Computed values

[HSE06] diberyllium carbide (space group Fm-3m, No. 225): theoretical band gap E_g = 1.92 eV
[PBEsol] HfZr6N7 (space group R-3m), at 3 GPa: theoretical band gap E_g = 0.00 eV